Calculated properties

Cobalt as a solute on the (111) face of Cu (copper) [Fm-3m, #225] (unreconstructed vicinal (557), A-type steps, 12.4 Å terraces, Co substituting for a surface-layer Cu atom at the step foot, one per 7.6 Å of step length) was studied in DFT-PBEsol, where its Co magnetic moment equals 1.4 μB.